Y2PdCuAl4 (space group Amm2), (010) slab, 8.5-Å-thick slab
functional: DFT-HSE06
calculated band gap Eg: 0.0 eV